Simulation summary

GAM run on AgHg2InSe4 (space group Ama2) finished: formation energy = -0.21 eV/atom
HSE06 run on CsHP2MoO9 (space group P21/c) finished: formation energy = -2.11 eV/atom
HSE06 run on Ni2CuAl4 (space group C2/m) finished: formation energy = -0.31 eV/atom
PBEsol run on CuF2 (space group Pa-3) finished: formation energy = -1.46 eV/atom; vs observed: CuF2 (P21/c): formation enthalpy -531 kJ/mol, or -1.83 eV/atom (298 K)
PBEsol run on Mo4Pd5Pt3 (space group C2) finished: formation energy = -0.26 eV/atom
PET-OMAD-S (machine-learned potential) run on K2Cu2STe (space group Amm2) finished: formation energy = -0.59 eV/atom
r2SCAN run on ordered Ba3As1.5P0.5 (space group Cm) (remark: doubtful: it includes the strain energy of another functional's geometry) finished: formation energy = -1.29 eV/atom
r2SCAN run on rock-salt InSe (space group Fm-3m) finished: formation energy = -0.55 eV/atom; vs observed: InSe (phase not stated): formation enthalpy -118 kJ/mol (298.15 K)
PBEsol run on ScAlO3 (space group R-3c) finished: formation energy = -3.30 eV/atom
SevenNet-0 (machine-learned potential) run on LuCuBi2 (space group P4/nmm) finished: formation energy = -0.31 eV/atom
HSE06 run on Ca4Ir4Si3Ge (space group R3) finished: formation energy = -0.71 eV/atom
PET-OMat-S (machine-learned potential) run on MgHg2Be2Se5 (space group I-4m2) finished: formation energy = -0.57 eV/atom
r2SCAN run on CoAg3Ti3Al (space group C222) (remark: doubtful: it includes the strain energy of another functional's geometry) finished: formation energy = 0.06 eV/atom
HSE06 run on Co6Ge5Al (space group Cmmm) (remark: doubtful: it includes the strain energy of another functional's geometry) finished: formation energy = -0.06 eV/atom
r²SCAN-L run on Zr2MnIr2CuAl2 (space group P-4m2) (remark: doubtful: it includes the strain energy of another functional's geometry) finished: formation energy = -0.66 eV/atom
HSE06 run on InGa2 (space group I4/mmm) finished: formation energy = 0.06 eV/atom
r2SCAN run on C6H22Br4N2Sn (space group P-1) (remark: doubtful: it includes the strain energy of another functional's geometry) finished: formation energy = -0.36 eV/atom
PET-OMat-S (machine-learned potential) run on Mn2IrCo3Ga2 (space group P-4m2) finished: formation energy = -0.28 eV/atom
mBEEF run on AuAg2In4 (space group C2/m) (remark: doubtful: it includes the strain energy of another functional's geometry) finished: formation energy = -0.16 eV/atom
rev-vdW-DF2 run on SnH2F2 (space group C2/c) finished: formation energy = -1.18 eV/atom
r2SCAN run on CdSeO4 (space group Cmcm) finished: formation energy = -0.99 eV/atom; vs observed: CdSeO4 (phase not stated): formation enthalpy -151.3 kcal/mol, or -1.094 eV/atom (298 K)
GAM run on Zr3Sc3Rh4In6 (space group Amm2) finished: formation energy = -0.50 eV/atom
SCAN run on Na3ReH6 (space group Fm-3m) (remark: doubtful: it includes the strain energy of another functional's geometry) finished: formation energy = -0.07 eV/atom
BLYP run on CoPtCuAl6 (space group P4mm) (remark: doubtful: it includes the strain energy of another functional's geometry) finished: formation energy = -0.45 eV/atom
PBEsol run on ScGaWO6 (space group P-31c) finished: formation energy = -2.49 eV/atom
r2SCAN run on CsSe3 (space group P-1) finished: formation energy = -0.65 eV/atom
HSE06 run on Ba3GeO5 (space group P-43m) finished: formation energy = -2.57 eV/atom
TM run on Fe3Co4Ge (space group P4/mmm) (remark: doubtful: it includes the strain energy of another functional's geometry) finished: formation energy = -0.20 eV/atom
LDA run on Y3TaSe7 (space group Cmcm) (remark: doubtful: it includes the strain energy of another functional's geometry) finished: formation energy = -1.44 eV/atom
OFR2 run on Zr4NiSi4 (space group C2/m) (remark: doubtful: it includes the strain energy of another functional's geometry) finished: formation energy = -0.93 eV/atom
PBEsol run on PdSiSe (space group Pca21) finished: formation energy = -0.50 eV/atom
MACE-MPA-0 (machine-learned potential) run on Sr4Al6O12Te (space group I-43m) finished: formation energy = -3.11 eV/atom